The reaction aniline → NHPh* + H* (by N-H scission, opening one of the surface's Si-O bonds) on amorphous SiO₂ bearing 4.1 fluorine atoms per square nanometer (10 Pa gas pressure, 1.45 nm² cell) was studied in transition-state theory on HSE06-D3(BJ)//r2SCAN+rVV10 (remark: r2SCAN+rVV10 missed its lab check on sticking probabilities; one patch of a glass that a learned potential made; the product can fall back, so it assumes a further step that takes 1 s; the slab has a lower form; with estimated vibrations), where its log10 of the net turnover frequency in s⁻¹ at 150 °C, neglecting competing reactions equals -9.7, its log10 of the net turnover frequency in s⁻¹ at 250 °C, neglecting competing reactions equals -10.5, its log10 of the net turnover frequency in s⁻¹ at 350 °C, neglecting competing reactions equals -11.1 and its log10 of the net turnover frequency in s⁻¹ at 450 °C, neglecting competing reactions equals -11.5.

Within transition-state theory on optB88-vdW//r2SCAN+rVV10, the reaction Ru(chd)(CO)2* + H2 → RuH(CO)2(chd·H)* (and then RuC8H10O2 leaves to the gas) on amorphous Si3N4 with 4.3 NH2 and 4.3 NH per nm², carrying the product of Ru(chd)(CO)3 → Ru(chd)(CO)2* + CO (10 Pa gas pressure, 1.16 nm² cell) (remark: not checked against measurements; an upper limit; its edge-sharing tetrahedra may be unusually reactive; one patch of a glass that a learned potential made; the slab has a lower form) is found to have a log10 of the net turnover frequency in s⁻¹ at 150 °C, neglecting competing reactions of -4.8, a log10 of the net turnover frequency in s⁻¹ at 250 °C, neglecting competing reactions of -3.1, a log10 of the net turnover frequency in s⁻¹ at 350 °C, neglecting competing reactions of -2.0 and a log10 of the net turnover frequency in s⁻¹ at 450 °C, neglecting competing reactions of -1.2.

The reaction Mo(NtBu)2(NMe2)2 → Mo(NtBu)(NMe2)2* + NtBu* (Mo(NtBu)2(NMe2)2 = bis(tert-butylimido)bis(dimethylamido)molybdenum) at a full inhibitor layer of aniline (bound by aniline → C6H6N* + ½ H2; 2.6 per nm²), less one molecule per cell, on clean molybdenum (110) surface (10 Pa gas pressure, 1.54 nm² cell) was studied in transition-state theory on optB88-vdW//r2SCAN+rVV10 (remark: not checked against measurements; the product can fall back, so it assumes a further step that takes 1 s; with estimated vibrations), where its log10 of the net turnover frequency in s⁻¹ at 150 °C, neglecting competing reactions equals -25.2, its log10 of the net turnover frequency in s⁻¹ at 250 °C, neglecting competing reactions equals -24.1 and its log10 of the net turnover frequency in s⁻¹ at 350 °C, neglecting competing reactions equals -23.3.

Within transition-state theory on r2SCAN+rVV10, the reaction Ru(dmbd)(CO)3 → Ru(dmbd)(CO)2* + CO* (Ru(dmbd)(CO)3 = tricarbonyl(2,3-dimethylbutadiene)ruthenium) at a full inhibitor layer of (dimethylamino)trimethylsilane (bound by SiMe3(NMe2) → SiC5H14N* + ½ H2; 1.9 per nm²), less one molecule per cell, on clean ruthenium (0001) surface (10 Pa gas pressure, 1.57 nm² cell) (remark: not checked against measurements; from a constrained structure, not a true saddle; the product can fall back, so it assumes a further step that takes 1 s; with estimated vibrations) is found to have a log10 of the net turnover frequency in s⁻¹ at 150 °C, neglecting competing reactions of 3.8, a log10 of the net turnover frequency in s⁻¹ at 250 °C, neglecting competing reactions of 3.2 and a log10 of the net turnover frequency in s⁻¹ at 350 °C, neglecting competing reactions of 2.7.

The reaction HfCl4 → HfCl3* + Cl* at a full inhibitor layer of hexafluoroacetylacetone (enol) (bound by Hhfac → C5HO2F6* + ½ H2; 2.0 per nm²) on clean tungsten (110) surface (10 Pa gas pressure, 1.48 nm² cell) was studied in transition-state theory on r2SCAN+rVV10 (remark: not checked against measurements; an unconfirmed saddle; the product can fall back, so it assumes a further step that takes 1 s; with estimated vibrations), where its log10 of the net turnover frequency in s⁻¹ at 150 °C, neglecting competing reactions equals 4.1, its log10 of the net turnover frequency in s⁻¹ at 250 °C, neglecting competing reactions equals 1.6 and its log10 of the net turnover frequency in s⁻¹ at 350 °C, neglecting competing reactions equals -0.9.

The reaction Ru(chd)(CO)3 → C9H7O3Ru* + H* (by C-H scission, on the surface's metal atoms; Ru(chd)(CO)3 = tricarbonyl(1,3-cyclohexadiene)ruthenium) at a full inhibitor layer of acetylacetone (enol) (bound by Hacac → C5H7O2* + ½ H2; 3.4 per nm²) on clean TiN(100) (10 Pa gas pressure, 1.78 nm² cell) was studied in transition-state theory on rev-vdW-DF2//r2SCAN+rVV10 (remark: not checked against measurements; from a constrained structure, not a true saddle; its electronic state is in doubt; the final products' energy is unknown; with estimated vibrations), where its log10 of the net turnover frequency in s⁻¹ at 150 °C, neglecting competing reactions equals -58.0, its log10 of the net turnover frequency in s⁻¹ at 250 °C, neglecting competing reactions equals -47.3 and its log10 of the net turnover frequency in s⁻¹ at 350 °C, neglecting competing reactions equals -39.9.

Within transition-state theory on rev-vdW-DF2//r2SCAN+rVV10, the reaction [C5H7O2]* + MoCl5 → Cl* + [C5H7O2]MoCl4* at a full inhibitor layer of acetylacetone (enol) (bound by Hacac + OH* → C5H7O2* + H2O; 3.6 per nm²), less one molecule per cell, on amorphous Al₂O₃ surface with an OH density of 7.2 nm⁻² (10 Pa gas pressure, 1.11 nm² cell) (remark: not checked against measurements; an unconfirmed saddle; one patch of a glass that a learned potential made; the product can fall back, so it assumes a further step that takes 1 s; the slab has a lower form; with estimated vibrations) is found to have a log10 of the net turnover frequency in s⁻¹ at 250 °C, neglecting competing reactions of -16.9, a log10 of the net turnover frequency in s⁻¹ at 400 °C, neglecting competing reactions of -16.6 and a log10 of the net turnover frequency in s⁻¹ at 550 °C, neglecting competing reactions of -16.4.

The reaction [C4H10N]* + HfCp(NMe2)3 → NMe2* + [C4H10N]Hf(C5H5)(NMe2)2 (HfCp(NMe2)3 = (cyclopentadienyl)tris(dimethylamido)hafnium) at a full inhibitor layer of butylamine (bound by BuNH2 → C4H10N* + ½ H2; 6.1 per nm²), less one molecule per cell, on clean copper (111) surface (10 Pa gas pressure, 1.48 nm² cell) was studied in transition-state theory on rev-vdW-DF2//r2SCAN+rVV10 (remark: not checked against measurements; a higher saddle may lie on the way; an inhibitor lifts off the surface, over an unknown barrier; from a constrained structure, not a true saddle; includes a rearrangement of the surface; the top may be a constrained point on the way into the layer; with estimated vibrations), where its log10 of the net turnover frequency in s⁻¹ at 150 °C, neglecting competing reactions equals -29.7, its log10 of the net turnover frequency in s⁻¹ at 250 °C, neglecting competing reactions equals -24.5 and its log10 of the net turnover frequency in s⁻¹ at 350 °C, neglecting competing reactions equals -21.0.